Calculated properties

PtIrGe2 in Pmc21, No. 26, biaxially strained by -1.6% in the (001) plane by DFT (PBEsol) -> atomic volume 15.4 Å^3/atom
KLaNBr in R3m, No. 160 by rVV10 -> theoretical Eg^dir 2.423 eV
In2Ge2O5 in P-3m1, No. 164 by rVV10 -> conduction-band effective mass 0.16 m_0
half-Heusler TiPtGe in F-43m, +0.8% uniaxial strain along [001] by DFT (PBE) -> atomic volume 17.9 Å^3/atom
CaCdZn in Ima2, No. 46, biaxially strained by +1.5% in the (001) plane by PET-OMAD-S (machine-learned potential) -> atomic volume 23.0 Å^3/atom
Li3Co2AgO6 in C2/m by DFT (PBEsol) -> mass density 5.178 g/cm³, average nearest-neighbour interatomic distance 1.911 angstrom, unit-cell edge length a 14.24 angstrom, length of lattice vector b 2.810 angstrom, c 5.565 angstrom, angle β between the conventional lattice vectors a and c 99.48 deg
Zn2HfSnN4 in Pc, No. 7 by DFT (PBE) -> theoretical Eg 1.21 eV
Pb2SSe, freestanding sheet, biaxial in-plane strain ε = +1.5% by DFT (PBEsol) -> average nearest-neighbour interatomic distance 2.717 angstrom, thickness excluding van der Waals radii 2.768 angstrom, shortest Pb–neighbor distance in the first coordination shell 2.661 angstrom, longest Pb bond length in the first coordination shell 3.199 angstrom
lithium hydrogen sulfide in Ama2, No. 40 by HSE06 hybrid DFT -> theoretical Eg^dir 4.625 eV
In5AlAs6 in P-4m2, No. 115, under 6 GPa pressure by MACE-MPA-0 (machine-learned potential) -> atomic volume 26.1 Å^3/atom
KSnO3 in P4mm, No. 99, +5.4% shear deformation between [100] and [001] by DFT-LDA -> theoretical Eg 0.00 eV
FeNiSbI in P3m1, No. 156 by PET-OMat-S (machine-learned potential) (remark: doubtful: it relaxed to a cell whose proportions differ from the given one's by over 8%; without LO-TO splitting) -> maximum zone-center phonon frequency (no LO-TO splitting) 183 1/cm
Ge2Sb2Se5 in Cm, No. 8 by DFT-LDA -> atomic volume 24.6 Å^3/atom
WMo in Cmmm, +1.5% uniaxial strain along [001], other dimensions held by EAM (force field) (remark: without LO-TO splitting) -> maximum zone-center phonon frequency (no LO-TO splitting) 256 1/cm
ε-indium monoselenide by PET-OMat-S+D3(BJ) (machine-learned potential) -> atomic volume 29.3 Å^3/atom
MgZnSSe in R3m, No. 160 by DFT (PBEsol) -> theoretical Eg 1.57 eV